First-principles data

compound	case	theory	remark	result
amorphous HfO2 surface bearing 6.7 OH groups per nm²	reaction [C2H4S2]H* + HfCl4 → [C2H4S2]HfCl3* + HCl at a full inhibitor layer of 1,2-ethanedithiol (bound by ethanedithiol + OH* → C2H5S2* + H2O; 3.3 per nm²), less one molecule per cell,, lateral cell area: 1.19 nm²	optB88-vdW//r2SCAN+rVV10	not checked against measurements; one patch of a glass that a learned potential made	transition-state level, with the zero of energy at the separated reactants -0.23 eV; E_a from the adsorbed state 1.10 eV; final-state energy with products adsorbed, relative to reactants at infinite separation -0.76 eV; reaction energy from the separated reactants to the separated products -0.14 eV
pristine Ru(0001)	reaction Si(OH)(OtBu)3 → C12H27O4Si* + H* (by O-H scission; Si(OH)(OtBu)3 = tris(tert-butoxy)(hydroxy)silane) at a full inhibitor layer of aniline (bound by aniline → C6H6N* + ½ H2; 1.9 per nm²), lateral cell area: 1.57 nm²	optB88-vdW//r2SCAN+rVV10	not checked against measurements	transition-state level, with the zero of energy at the separated reactants -0.78 eV; E_a from the adsorbed state 0.94 eV; transition-state energy difference between the inhibited and uninhibited surfaces (inhibited − uninhibited, each at its best site) 0.31 eV; final-state energy with products adsorbed, relative to reactants at infinite separation -1.58 eV
pristine Cu(111)	reaction Co(CO)3(NO) → Co(CO)3* + NO* at a full inhibitor layer of aniline (bound by aniline → C6H6N* + ½ H2; 5.4 per nm²), lateral cell area: 1.48 nm²	rev-vdW-DF2//r2SCAN+rVV10	not checked against measurements; a structure isn't fully relaxed; a surface atom is drawn up, over an unknown barrier; from a constrained structure, not a true saddle	transition-state level, with the zero of energy at the separated reactants 5.33 eV; E_a from the adsorbed state 5.58 eV; transition-state energy difference between the inhibited and uninhibited surfaces (inhibited − uninhibited, each at its best site) 5.52 eV
bare TiN(100)	reaction [C6H6N]* + Ru(cymene)(chd) → [C6H6N]Ru(cymene)* + chd (Ru(cymene)(chd) = (1,3-cyclohexadiene)(p-cymene)ruthenium) at a full inhibitor layer of aniline (bound by aniline → C6H6N* + ½ H2; 4.5 per nm²), less one molecule per cell,, 1.78 nm² cell	r2SCAN+rVV10	not checked against measurements; a spectator ligand has slipped on or left its metal; an unconfirmed saddle	transition-state level, with the zero of energy at the separated reactants 1.72 eV
bare Mo(110)	reaction MoF6 → MoF5* + F* at a full inhibitor layer of butanethiol (bound by BuSH → C4H9S* + ½ H2; 5.9 per nm²), 1.54 nm² cell	rev-vdW-DF2//r2SCAN+rVV10	not checked against measurements; the inhibitors move aside, over an unknown barrier; the top may be a constrained point on the way into the layer	transition-state level, with the zero of energy at the separated reactants 0.46 eV; transition-state energy difference between the inhibited and uninhibited surfaces (inhibited − uninhibited, each at its best site) 3.00 eV
methylated amorphous SiO2 as a model for SiOCH, with 2.8 Si–CH3 nm⁻² and 1.4 OH nm⁻²	reaction O-H* + Ru(tmm)(CO)3 → O-Ru(CO)3(tmm·H)* (Ru(tmm)(CO)3 = tricarbonyl(trimethylenemethane)ruthenium) at a full inhibitor layer of (3-aminopropyl)triethoxysilane (bound by APTES + H* → SiC7H18NO2* + C2H6O; 0.7 per nm²), lateral cell area: 1.45 nm²	r2SCAN+rVV10	not checked against measurements; one patch of a glass that a learned potential made; the slab may have a lower form	transition-state level, with the zero of energy at the separated reactants 0.95 eV; E_a from the adsorbed state 1.61 eV; transition-state energy difference between the inhibited and uninhibited surfaces (inhibited − uninhibited, each at its best site) 0.50 eV; final-state energy with products adsorbed, relative to reactants at infinite separation -0.12 eV
bare W(110)	reaction Ta(NtBu)(NMe2)3 → Ta(NtBu)(NMe2)2* + NMe2* (Ta(NtBu)(NMe2)3 = (tert-butylimido)tris(dimethylamido)tantalum) at a full inhibitor layer of butanethiol (bound by BuSH → C4H9S* + ½ H2; 6.1 per nm²), less one molecule per cell,, 1.48 nm² cell	optB88-vdW//r2SCAN+rVV10	not checked against measurements; from a constrained structure, not a true saddle; the reference layer relaxed to a lower form	transition-state level, with the zero of energy at the separated reactants 5.13 eV; E_a from the adsorbed state 6.10 eV; transition-state energy difference between the inhibited and uninhibited surfaces (inhibited − uninhibited, each at its best site) 8.85 eV
amorphous Si3N4 with 4.3 NH2 and 4.3 NH per nm²	reaction N-H* + HfCl4 → N-HfCl3* + HCl at a full inhibitor layer of pinacolborane (bound by HBpin + H* → BC6H12O2* + H2; 1.7 per nm²), 1.16 nm² cell	r2SCAN+rVV10	not checked against measurements; an unconfirmed saddle; its edge-sharing tetrahedra may be unusually reactive; one patch of a glass that a learned potential made; the slab has a lower form	transition-state level, with the zero of energy at the separated reactants -0.35 eV; E_a from the adsorbed state 1.27 eV; transition-state energy difference between the inhibited and uninhibited surfaces (inhibited − uninhibited, each at its best site) 0.94 eV